compound, symmetry, functional, remark, result
triclinic SrRhF6, "P-1, no. 2", DFT-r2SCAN, the magnetic order is undecided, largest atom-resolved magnetic moment 0.58 μB; saturation magnetization 0.11 T
rhombohedral Ba3Mn2O8, "R-3m, no. 166", DFT-r2SCAN, -, largest atom-resolved magnetic moment 1.44 μB; saturation magnetization 0.00 T; energy of the lowest non-ferromagnetic order relative to the ferromagnetic state -3 meV per magnetic atom
Sr4V3O10, I4/mmm, r²SCAN+U, the magnetic order is undecided, largest atom-resolved magnetic moment 1.01 μB; saturation magnetization 0.00 T; absolute DOS spin polarization at E_F 0.00 %
orthorhombic LiV2N3, "Cmcm, no. 63", DFT-r2SCAN, the magnetic order is undecided, largest atom-resolved magnetic moment 0.41 μB; saturation magnetization 0.00 T; absolute DOS spin polarization at E_F 0.00 %; energy of the lowest non-ferromagnetic order relative to the ferromagnetic state -3 meV per magnetic atom
tetragonal Fe8Ir, "I4/mmm, no. 139", DFT-r2SCAN, -, largest atom-resolved magnetic moment 2.88 μB; saturation magnetization 2.39 T; absolute DOS spin polarization at E_F 53 %; energy of the lowest non-ferromagnetic order relative to the ferromagnetic state 262 meV per magnetic atom
rhombohedral ZnFe(CO3)2, "R-3, no. 148", r²SCAN+U, -, largest atom-resolved magnetic moment 3.51 μB; saturation magnetization 0.00 T; energy of the lowest non-ferromagnetic order relative to the ferromagnetic state -1 meV per magnetic atom
tetragonal Nb4CoSi, "I422, no. 97", DFT-r2SCAN, -, largest atom-resolved magnetic moment 0.73 μB; saturation magnetization 0.00 T; absolute DOS spin polarization at E_F 0.00 %; energy of the lowest non-ferromagnetic order relative to the ferromagnetic state -9.7 meV per magnetic atom
hexagonal Ti4In3, "P6_3/m, no. 176", DFT-r2SCAN, -, largest atom-resolved magnetic moment 1.04 μB; saturation magnetization 0.00 T; absolute DOS spin polarization at E_F 0.00 %